Computed values

| compound | case | theory | remark | result |
|---|---|---|---|---|
| In on P's site near the interface of Al2O3 on In-terminated InP(001) | 4.7 Å into the InP from interface 2, the lower cation-terminated (001) face of InP against Al2O3, at a site bonded to 4 In | HISS | one site in one model; a metastable level in HSE06; the same calculation in HSE06 missed its lab check | +2/+1 CTL relative to the InP VBM 0.73 eV; +1/0 CTL relative to the InP VBM 0.63 eV |
| V_P near the interface of a HfO2 layer on the In-terminated InP(001) surface | 4.9 Å into the InP from interface 2, the lower cation-terminated (001) face of InP against HfO2, at a site bonded to 4 In | DFT (r2SCAN) | one site in one model; one charge is only metastable; the same calculation in HSE06 missed its lab check | -1/-2 CTL relative to the InP VBM 1.35 eV |